Formula  Space group  Case  Theory  Remark  Result
AlHfNbO6  P-31c  -  PBEsol  -  hole mass (harmonic mean over directions) 0.958 m_e; shear modulus (Hill average) 103.0 GPa; Young's modulus (Hill average) 264.1 GPa; elastic constant C11 393.7 GPa; elastic constant C12 164.8 GPa
NiSc  Cmcm  -  r2SCAN  -  lowest optical phonon at the zone centre (negative if imaginary) 145.8 cm⁻¹
Al4N3Sb  Cm  -  r2SCAN+D3(BJ)  -  volume 14.6 Å³ per atom
CaCoP₂Rh  I4̄m2  +4.5% [110]/[001] shear strain  PBEsol  without LO-TO splitting  top optical phonon 383 cm⁻¹
Ag₄Br₅Na  I4/mmm  -1.6% (001) biaxial strain  GFN1-xTB (tight binding)  -  calculated band gap 1.79 eV
S₂Se₄Sn₃  P3̄m1  -  HSE06+D3  -  calculated band gap 1.48 eV
Ra₂S₃Sr  Immm  -  PBEsol  -  static permittivity 15.6
Ga₂IrSc  Cmcm  pressure: 1.5 GPa  PBEsol  -  lowest optical phonon at the zone centre (negative if imaginary) 63.61 cm⁻¹
Cl₂Cs₂F₄Pt  I4/mmm  uniaxial [001] strain of -2%  WC  -  volume 20.8 Å³ per atom
ordered InP₀.₆Sb₀.₄  I4̄m2  -  BEEF-vdW  -  lowest optical phonon at the zone centre (negative if imaginary) 29.04 cm⁻¹
In4AlAs4Sb  R3m  -  HSE06  -  calculated band gap 0.52 eV
Ba₃O₉SnTi₂  P3̄m1  -  HISS+SOC  -  calculated smallest direct gap 4.846 eV